DFT results

r2SCAN+rVV10 gives 3.1 O per nm² adsorbed on Ge(100)-(2×1) with both atoms of every dimer singly capped by H (1.28 nm² cell) (remark: a rebuilt layer, which a real surface needn't reach; from a provisional projection) a mean ICOHP of the intact back bonds to Ge before the modification (surface Ge bonded to 2 O of the added atoms) of -5.22 eV and a mean ICOHP of the intact back bonds to Ge after the modification (surface Ge bonded to 2 O of the added atoms) of -5.30 eV.